First-principles data

Formula  Space group  Theory  Remark  Formation enthalpy [eV atom⁻¹]
Na2PtI6  #148  DFT (r2SCAN)  doubtful: it includes the strain energy of another functional's geometry  -0.92